DFT results

Calculations on the elementary step Rh(acac)(CO)2* → Rh(CH3C(O)CHC(CH2)O)(CO)2* + H* on Al-precovered Rh(211) (5.6 Al/nm²) (1.78 nm² cell, acac: acetylacetonate) with rev-vdW-DF2 (remark: this method missed its lab check on clean surfaces' barriers; the clean surface's value is doubtful; it binds differently on the clean surface) yield an energy of the transition state less that on the clean surface, both relative to the gas of -0.71 eV. Calculations on *SiH(CH3)3 → *Si(CH3)3 + *H on Ru(0001) predosed with chlorine to 5.9 atoms nm⁻² (1.02 nm² cell) with RPBE//rev-vdW-DF2 (remark: the clean surface's value is doubtful; it binds differently on the clean surface) yield an energy of the transition state less that on the clean surface, both relative to the gas of 0.74 eV. Calculations on the reaction MoCp2Cl2* → MoCpCl2* + (Cp)* on Mo(110) precovered with 11.4 H per nm² (1.75 nm² cell) with r2SCAN+rVV10//rev-vdW-DF2 (remark: the same calculation in rev-vdW-DF2 missed its lab check on clean surfaces' barriers; the clean surface's value is doubtful; the clean surface was searched harder than the layer; DFT didn't follow the whole path; it binds differently on the clean surface) yield an energy of the transition state less that on the clean surface, both relative to the gas of 2.35 eV. With optB88-vdW//rev-vdW-DF2, we obtain for the surface step HCOOH* → HCO* + OH* on Ir (211) precovered by 1.6 (EtCp) per nm² (1.82 nm² cell) (remark: the same calculation in rev-vdW-DF2 missed its lab check on clean surfaces' barriers; the clean surface's cell may differ in width) an energy of the transition state less that on the clean surface, both relative to the gas of 0.08 eV.